DFT results

Ag3SnSb (P2_1/m, #11) was studied in PET-OMat-S (machine-learned potential), where its average volume per atom equals 22 Å3/atom. Within r2SCAN, Rh2SnPb3 (Fmm2, #42) is found to have a mass density of 12.14 g/cm3, an average nearest-neighbor distance of 2.858 Å, a mean Sn–neighbor distance (15 nearest neighbors) of 3.328 Å and a mean Pb–neighbor distance (15 nearest neighbors) of 3.334 Å. A (001) slab of SrAgBi (P4/nmm, #129) (7.5 Å thin film) was studied in PET-OMAD-S (machine-learned potential), where its E_surf equals 0.2 J/m^2. Within HSE06, a neutral missing N atom (v_N) (next to 5 Ta) in Ta5MoN6 (P31m, #157) (pure-element reservoirs, 36-atom supercell) (remark: doubtful: it includes the strain energy of another functional's geometry) is found to have a ΔEf of 3.3 eV.